DFT results

Crystal & Symmetry & System & Functional & Remark & Total magnetization of the cell [μB] & Largest atomic spin magnetic moment [μB] \\
\hline
monoclinic ordered Hg0.4Zn0.6S0.4Se0.6 & Cm, no. 8 & Al_{Hg} (next to 3 S and 1 Se), on 1 of 6 sublattice sites & revPBE & doubtful: the moment doesn't fit the electron count, so bands are partly filled on this k-mesh & 0.547 & 0.043 \\
rhombohedral ordered Ga0.5Al0.5As0.5Sb0.5 & R3m, no. 160 & v_{Al}^×, 28-atom host supercell & DFT (PBE) & doubtful & 0.186 & 0.015 \\
orthorhombic AlN4PSc2Y2 & Imm2, no. 44 & v_{Y}^× (site 2 of 2), 30-atom host supercell & LAK & doubtful & 0.956 & 0.230 \\
trigonal ordered In0.75Ga0.25Te0.25Se0.75 & P3m1, no. 156 & As_{Se} (site 3 of 3), 16.7% As substitution & DFT-LDA & doubtful & 0.000 & 0.000 \\
trigonal ordered Hf0.75Zr0.25S2 & P-3m1, no. 164 & H_{i}^×, 36-atom host supercell & r2SCAN meta-GGA & doubtful & 0.462 & 0.064 \\
hexagonal Mg2O12PbS3 & P63/m, no. 176 & H_{i}^×, 36-atom host supercell & SCAN & - & 1 & 0.377 \\
tetragonal O8ScSi2Ta & I-4m2, no. 119 & Ga_{Si} (site 2 of 2), on 1 of 6 sublattice sites & DFT (PBEsol) & doubtful: the moment doesn't fit the electron count, so bands are partly filled on this k-mesh & 0.598 & 0.085 \\
monoclinic ordered Ge0.25Si0.75O2 & C2, no. 5 & Cu_{i}^×, 24-atom host supercell & DFT (PBEsol) & - & 1 & 0.265 \\
tetragonal CrO4W & P-421m, no. 113 & v_{W}^×, 24-atom host supercell & DFT (PBEsol) & - & 1.937 & 2.273 \\
triclinic ordered In0.5Al0.5P0.5Sb0.5 & P1, no. 1 & Fe_{Al} (site 3 of 3), on 1 of 6 sublattice sites & DFT (PBE) & doubtful: the moment doesn't fit the electron count, so bands are partly filled on this k-mesh & 3.869 & 3.016 \\
dolomite-type B2BaO6Ti & R-3, no. 148 & Sb_{Ti}, on 1 of 4 sublattice sites & AM05 & doubtful: the moment doesn't fit the electron count, so bands are partly filled on this k-mesh & 0.799 & 0.219 \\
trigonal ordered In0.25Ga0.75N & P3m1, no. 156 & v_{In}^×, 32-atom host supercell & DFT-LDA & doubtful: the moment doesn't fit the electron count, so bands are partly filled on this k-mesh & 1.453 & 0.507 \\
aluminum nitride & - & Li_{i}^×, 36-atom host supercell & LAK & doubtful & 0.111 & 0.002 \\
rhombohedral C2FeMnO6 & R-3, no. 148 & B_{C}, on 1 of 8 sublattice sites & LDA+U & not the ground state & 37 & 4.650 \\
hexagonal SSeW & P-6m2, no. 187 & v_{W}^× (next to 6 Se), 24-atom host supercell & PBE0 & - & 0.000 & 0.000 \\
rhombohedral GeMg2O6Ti & R3, no. 146 & In_{Ti}, on 1 of 4 sublattice sites & DFT (PBEsol) & - & 0.998 & 0.101 \\